DFT results

hydroxylated (0001) slab of wurtzite ZnO (bridging OH: 5.6 nm⁻²), surface Zn atom (bonded to 5 O; 1.2 Å below the adsorbate-free surface's top heavy atom; one of 2 alike) beside the adsorbed product of the step O-H* + O-InMe2* → (O)2InMe* + CH4 (earlier: InMe3 binds at O-H and loses Me as CH4), adsorbed at an areal density of 0.92/nm² by r2SCAN ΔSCF on r2SCAN+rVV10 geometries (remark: its lab check passed, but had no case like this; the slab has an unscreened polarization field; the slab's own field lowers the top's lines by roughly 0.2 eV against the substrate's; the product may have lower forms) -> core-level Zn 2p3/2 binding-energy shift (relative to the substrate's own line) -0.13 eV, initial-state part of the Zn 2p3/2 shift (relative to the substrate's own line) -0.36 eV
amorphous InGaZnO4 with 6.9 OH per nm², surface Zn atom (bonded to 4 O; 2.6 Å below the adsorbate-free surface's top heavy atom) beside intact adsorbed HF, coverage 0.86 per nm² by r2SCAN ΔSCF on r2SCAN+rVV10 geometries (remark: its lab check passed, but had no case like this; one small patch, and a learned potential made the glass; the surface is metastable, as it has a lower form; at best metastable, as a reacted form is lower; a bond of the surface opens) -> core-level Zn 2p3/2 binding-energy shift (relative to the substrate's own line) 0.18 eV, initial-state part of the Zn 2p3/2 shift (relative to the substrate's own line) 0.00 eV, final-state (screening) part of the Zn 2p3/2 shift (relative to the substrate's own line) 0.18 eV